crystal & space group & functional & formation energy [eV/atom] \\
\hline
Gd$_{5}$Pb$_{3}$ & P6$_{3}$/mcm & r2SCAN & -0.70 \\
CuAlGeSiP$_{4}$ & Pc & r2SCAN & -0.33 \\
Gd$_{12}$YCu$_{3}$O$_{24}$ & P$\bar{1}$ & HSE06 & -2.92 \\
PbAl$_{2}$O$_{4}$ & Ama2 & r2SCAN & -2.71 \\
ScTi3Ni12 & P-6m2 & r2SCAN & -0.45 \\
Ca$_{2}$CoAlCr$_{2}$O$_{8}$ & P2$_{1}$/c & r2SCAN & -2.65 \\
Pd7Se4 & P-43m & r2SCAN & -0.12 \\
TaNbSi & Pnma & r2SCAN & -0.59 \\
BaPdAs & P6$_{3}$/mmc & r2SCAN & -1.07 \\
GdY$_{17}$FeGa$_{5}$O$_{36}$ & Cm & r2SCAN & -3.42 \\
BaSc$_{6}$Te$_{8}$ & P2/m & PBEsol & -1.30 \\
KBiO(SO4) & I-4 & r2SCAN & -1.63 \\